| crystal | symmetry | system | functional | result |
|---|---|---|---|---|
| La6TaO12 (lanthanum tantalum oxide) | R-3 | (21-31) face | r²SCAN | specific surface energy 0.64 J m-2 |
| A15 V3Sb | Pm-3n | - | r²SCAN | magnetization M 0.00 μB per atom |
| Cu2CdSnSe3S | Cm | - | HSE06+D3 | calculated band-gap energy 0.91 eV |
| brucite Mg(OH)2 | - | - | r²SCAN+rVV10 | layer exfoliation energy 35.2 meV/Å²; E_exf (no vdW term) 21.5 meV/Å² |